r2SCAN+rVV10 shifted to the HSE06 gap gives LaCeGeCl2 (P3m1) a calculated absorption onset relative to the band gap of 0.42 eV, a direct absorption edge (α = 10 μm⁻¹) of 1.35 eV, a linear absorption coefficient (direct transitions, 589 nm) of 29 per μm and a photovoltaic efficiency limit of a 0.5 μm film from direct optical transitions of 19.9 %. r2SCAN+rVV10 shifted to the HSE06 gap gives K3Y2NpS6 (C2/m) a refractive index at 589 nm approximately along c* of 2.17, a RI at 589 nm (vibration direction 29° from b) of 2.42 and an index of refraction at 28° to the a-axis for a wavelength of 589 nm of 2.65. r2SCAN meta-GGA predicts that Sr2PtAl3 (P63/mmc) has a DOS at EF with SOC of 0.31 per eV per atom. r2SCAN shifted to the HSE06 gap predicts that Cs4PrAc3O8 (R-3m) (remark: 4f levels left out) has a direct absorption edge (α = 1 μm⁻¹) of 4.07 eV, a calculated absorption onset relative to the band gap of 0.38 eV, a direct absorption edge (α = 10 μm⁻¹) of 5.33 eV, a linear absorption coefficient (direct transitions, 589 nm) of 0.00 per μm and a photovoltaic efficiency limit of a 0.5 μm film from direct optical transitions of 0.1 %. HSE06 hybrid DFT predicts that CuInO2 (I-42d) has a calculated Eg of 0.00 eV. r2SCAN+U predicts that La2NiRhO6 (C2/m) has a La 5d electron count per atom (filled states) of 1.1, a mean energy of the filled lanthanum 5d states measured from the Fermi level of -3.68 eV, a La 4f electron count per atom (filled states) of 0.2, a mean energy of the filled lanthanum 4f states measured from the Fermi level of -2.73 eV, a Ni 3d electron count per atom (filled states) of 8.2 and a mean energy of the filled nickel 3d states measured from the Fermi level of -3.43 eV. r2SCAN meta-GGA predicts that Ca2AgGe3 (Fddd) has a mean net atomic charge of Ca from Bader analysis of 1.42 e, a mean net atomic charge of Ag from Bader analysis of -0.60 e and a mean net atomic charge of Ge from Bader analysis of -0.75 e. r2SCAN+rVV10 predicts that Co2TaTe6 (C2/m) has an average interband contribution to Im(ε) in the 800–2500 nm range of 21. r2SCAN meta-GGA gives RhP2 (Pnnm) a light transmittance τv of a 10 nm layer of 30 %, a spectral extent of optical hyperbolicity of 0.16 eV and an average interband contribution to Im(ε) in the 800–2500 nm range of 3.0. r2SCAN meta-GGA gives iridium-193 Mössbauer spectra of Ti6IrGe2 (P-62m) a δIS (Ir, rel. to Ir metal) of 2.96 mm/s. r2SCAN meta-GGA predicts that Ag3In4 (P-3) has a plasma frequency of 5.19 eV, a Fermi velocity vF (rms) of 8.71 ×10⁵ m/s, a ρλ of 17.1 ×10⁻¹⁶ Ω m², a minimum unscreened plasma frequency of 4.85 eV, a maximum Drude plasma frequency of 5.82 eV and a ρ × λ (best axis) of 13.9 ×10⁻¹⁶ Ω m². r2SCAN meta-GGA gives ZrCuIn (P-62m) a mean net atomic charge of Zr from Bader analysis of 1.44 e, a mean net atomic charge of Cu from Bader analysis of -1.06 e and a mean net atomic charge of In from Bader analysis of -0.38 e.